Calculated properties

HfNiSi [Pnma], r2SCAN structure, axes b < a < c
functional: DFT-PBEsol
Sharvin conductance per unit area through the (001) plane: 0.0742 ×10¹⁵ S/m²
Sharvin conductance per unit area through the (100) plane: 0.0670 ×10¹⁵ S/m²
Sharvin conductance per unit area through the (010) plane: 0.0800 ×10¹⁵ S/m²
Sharvin conductance per unit area through the (110) plane: 0.0783 ×10¹⁵ S/m²
Sharvin conductance per unit area through the (101) plane: 0.0749 ×10¹⁵ S/m²
Sharvin conductance per unit area through the (011) plane: 0.0788 ×10¹⁵ S/m²

YOsB4 [Pbam], r2SCAN structure, axes c < a < b
functional: hybrid DFT (HSE06)
Sharvin conductance per unit area through the (111) plane: 0.214 ×10¹⁵ S/m²

D011 Al3Ni
functional: RPBE
remark: not checked against measurements
Sharvin conductance per unit area through the (001) plane: 0.482 ×10¹⁵ S/m²
Sharvin conductance per unit area through the (100) plane: 0.430 ×10¹⁵ S/m²
Sharvin conductance per unit area through the (010) plane: 0.555 ×10¹⁵ S/m²
Sharvin conductance per unit area through the (110) plane: 0.493 ×10¹⁵ S/m²
Sharvin conductance per unit area through the (101) plane: 0.466 ×10¹⁵ S/m²
Sharvin conductance per unit area through the (011) plane: 0.499 ×10¹⁵ S/m²

C40 niobium disilicide
functional: RPBE
remark: not checked against measurements
Sharvin conductance per unit area through the (0001) plane: 0.354 ×10¹⁵ S/m²
Sharvin conductance per unit area through the (10-10) plane: 0.352 ×10¹⁵ S/m²
Sharvin conductance per unit area through the (11-20) plane: 0.363 ×10¹⁵ S/m²
Sharvin conductance per unit area through the (10-11) plane: 0.379 ×10¹⁵ S/m²
orientation-averaged ballistic conductance per unit area: 0.372 ×10¹⁵ S/m²

D019 MoRh3 [P63/mmc]
functional: DFT (r2SCAN)
remark: not checked against measurements
Sharvin conductance per unit area through the (0001) plane: 0.859 ×10¹⁵ S/m²
Sharvin conductance per unit area through the (10-10) plane: 0.751 ×10¹⁵ S/m²
Sharvin conductance per unit area through the (11-20) plane: 0.756 ×10¹⁵ S/m²
Sharvin conductance per unit area through the (10-11) plane: 0.883 ×10¹⁵ S/m²
orientation-averaged ballistic conductance per unit area: 0.835 ×10¹⁵ S/m²

Co6Ge6Hf [P6/mmm], r2SCAN-relaxed structure
functional: hybrid DFT (HSE06)
Sharvin conductance per unit area through the (0001) plane: 0.682 ×10¹⁵ S/m²
Sharvin conductance per unit area through the (10-10) plane: 0.294 ×10¹⁵ S/m²
Sharvin conductance per unit area through the (11-20) plane: 0.302 ×10¹⁵ S/m²
Sharvin conductance per unit area through the (10-11) plane: 0.431 ×10¹⁵ S/m²

Cu2Ge2Sr [I4/mmm], r2SCAN-relaxed structure
functional: DFT-PBEsol
Sharvin conductance per unit area through the (001) plane: 0.664 ×10¹⁵ S/m²
Sharvin conductance per unit area through the (100) plane: 0.532 ×10¹⁵ S/m²
Sharvin conductance per unit area through the (110) plane: 0.528 ×10¹⁵ S/m²
Sharvin conductance per unit area through the (101) plane: 0.557 ×10¹⁵ S/m²
Sharvin conductance per unit area through the (111) plane: 0.541 ×10¹⁵ S/m²

α-magnesium metal
functional: DFT-PBEsol
remark: not checked against measurements
Sharvin conductance per unit area through the (0001) plane: 0.792 ×10¹⁵ S/m²
Sharvin conductance per unit area through the (10-10) plane: 0.766 ×10¹⁵ S/m²
Sharvin conductance per unit area through the (11-20) plane: 0.777 ×10¹⁵ S/m²
Sharvin conductance per unit area through the (10-11) plane: 0.788 ×10¹⁵ S/m²
orientation-averaged ballistic conductance per unit area: 0.796 ×10¹⁵ S/m²

Ni4SiY [Cmmm], a < b setting
functional: RPBE
remark: not checked against measurements
Sharvin conductance per unit area through the (111) plane: 0.640 ×10¹⁵ S/m²
orientation-averaged ballistic conductance per unit area: 0.648 ×10¹⁵ S/m²

B2V3 [P4/mbm]
functional: hybrid DFT (HSE06)
remark: not checked against measurements; this method has a lower state, which isn't used
Sharvin conductance per unit area through the (001) plane: 0.652 ×10¹⁵ S/m²
Sharvin conductance per unit area through the (100) plane: 0.436 ×10¹⁵ S/m²
Sharvin conductance per unit area through the (110) plane: 0.426 ×10¹⁵ S/m²
Sharvin conductance per unit area through the (101) plane: 0.590 ×10¹⁵ S/m²
Sharvin conductance per unit area through the (111) plane: 0.549 ×10¹⁵ S/m²
orientation-averaged ballistic conductance per unit area: 0.491 ×10¹⁵ S/m²

GeHfOs [P-62m], r2SCAN-relaxed structure
functional: DFT-PBEsol
Sharvin conductance per unit area through the (0001) plane: 0.757 ×10¹⁵ S/m²
Sharvin conductance per unit area through the (10-10) plane: 0.235 ×10¹⁵ S/m²
Sharvin conductance per unit area through the (11-20) plane: 0.233 ×10¹⁵ S/m²
Sharvin conductance per unit area through the (10-11) plane: 0.660 ×10¹⁵ S/m²

PdCd [P4/mmm]
functional: DFT-PBEsol
remark: not checked against measurements
Sharvin conductance per unit area through the (001) plane: 0.840 ×10¹⁵ S/m²
Sharvin conductance per unit area through the (100) plane: 0.610 ×10¹⁵ S/m²
Sharvin conductance per unit area through the (110) plane: 0.520 ×10¹⁵ S/m²
Sharvin conductance per unit area through the (101) plane: 0.640 ×10¹⁵ S/m²
Sharvin conductance per unit area through the (111) plane: 0.615 ×10¹⁵ S/m²
orientation-averaged ballistic conductance per unit area: 0.643 ×10¹⁵ S/m²

CoNb4P [P4/mcc], r2SCAN-relaxed structure
functional: r2SCAN + SOC
Sharvin conductance per unit area through the (001) plane: 0.362 ×10¹⁵ S/m²
Sharvin conductance per unit area through the (100) plane: 0.320 ×10¹⁵ S/m²
Sharvin conductance per unit area through the (110) plane: 0.331 ×10¹⁵ S/m²
Sharvin conductance per unit area through the (101) plane: 0.358 ×10¹⁵ S/m²
Sharvin conductance per unit area through the (111) plane: 0.355 ×10¹⁵ S/m²

GaRhY [Pnma], r²SCAN geometry, b < a < c setting
functional: DFT (r2SCAN)
Sharvin conductance per unit area through the (001) plane: 0.236 ×10¹⁵ S/m²
Sharvin conductance per unit area through the (100) plane: 0.451 ×10¹⁵ S/m²
Sharvin conductance per unit area through the (010) plane: 0.622 ×10¹⁵ S/m²
Sharvin conductance per unit area through the (110) plane: 0.617 ×10¹⁵ S/m²
Sharvin conductance per unit area through the (101) plane: 0.375 ×10¹⁵ S/m²
Sharvin conductance per unit area through the (011) plane: 0.559 ×10¹⁵ S/m²

D022 Ga3Hf
functional: hybrid DFT (HSE06)
remark: not checked against measurements
Sharvin conductance per unit area through the (001) plane: 0.457 ×10¹⁵ S/m²
Sharvin conductance per unit area through the (100) plane: 0.523 ×10¹⁵ S/m²
Sharvin conductance per unit area through the (110) plane: 0.479 ×10¹⁵ S/m²
Sharvin conductance per unit area through the (101) plane: 0.521 ×10¹⁵ S/m²
Sharvin conductance per unit area through the (111) plane: 0.482 ×10¹⁵ S/m²
orientation-averaged ballistic conductance per unit area: 0.495 ×10¹⁵ S/m²

ordered Na0.5Li2.5Sn2 [R3m], r2SCAN-relaxed structure
functional: DFT-PBEsol
Sharvin conductance per unit area through the (0001) plane: 0.194 ×10¹⁵ S/m²
Sharvin conductance per unit area through the (10-10) plane: 0.206 ×10¹⁵ S/m²
Sharvin conductance per unit area through the (11-20) plane: 0.210 ×10¹⁵ S/m²
Sharvin conductance per unit area through the (10-11) plane: 0.205 ×10¹⁵ S/m²